Computed values

According to HSE06, N on O's site with added H near the interface of amorphous HfO2 on amorphous InGa3Zn2O8 (2.3 Å into the amorphous InGa3Zn2O8 from interface 1) (remark: one site in one model; a metastable level; the glass itself may hold the carrier; the passivant doesn't stay bonded at the defect; includes a wider rearrangement of the stack; its depth differs with its charge; this method missed its lab check) has a (+5/+4) charge transition level above the a-InGa3Zn2O8 VBM of 2.33 eV and a (+4/+2) charge transition level above the a-InGa3Zn2O8 VBM of 2.12 eV.